First-principles data

- amorphous Al2SiO5, reaction Al-O + HCl → Al-Cl + H-O of one molecule with one Al-O bond, at one 1.91 Å bond picked as typical, with the attacked Al bonded to 6 O, and the leaving O to 3 Al at angles of 95° and 164° to the bond, before the molecule comes: r2SCAN+rVV10 (remark: a learned potential made the glass) net Bader charge of the aluminum atom under attack 2.53 e, net Bader charge on the departing O -1.64 e